* bare (0001)-oriented cobalt surface, surface Co atom (bonded to 9 Co, and to Mo of the adsorbate; level with the adsorbate-free surface's top heavy atom; one of 2 alike) beside the adsorbed product of the step MoCl3* → MoCl2* + Cl* (earlier: MoCl5 dissociates at its bond to Cl, then the fragment gives Cl to the face), 1.19 nm⁻² coverage: RPBE ΔSCF on r²SCAN+rVV10 geometries (remark: its lab check passed, but had no case like this; the product may have lower forms; about the mean of a spin-split line) cobalt 2p3/2 core-electron binding energy shift (ΔCEBE) from the same level in the substrate 0.33 eV